Simulation summary

YZr2Ti2 in P4/mbm / r2SCAN meta-GGA / calculated band gap: 0.00 eV